At the r2SCAN level, an O atom (bonded to 2 In and 2 Zn; 3.39 Å from the defect) at an O vacancy holding one H (charge -1; as H on metal; the missing O was bonded to 1 In, 2 Ga and 1 Zn; nearest metals Zn at 1.6 Å, In at 2.0 Å, Ga at 2.3 Å, In at 3.2 Å and Ga at 3.4 Å) in a-InGaZnO₄ at a low density of 5.24 g/cm³ (remark: not checked against measurements; a learned potential made the glass; it may ionize in a larger cell; metals trap two of the electrons, and in HSE06 such forms are almost never as stable as charge +1; without the cell's charged background, about 0.2 eV higher per unit of positive charge; with the core hole its sign may differ) shows an initial-state O 1s core-level shift (CLS) from the mean O binding energy in the defect-free film of -0.39 eV and a defect-induced initial-state shift in the O 1s binding energy of the same atom of -0.09 eV.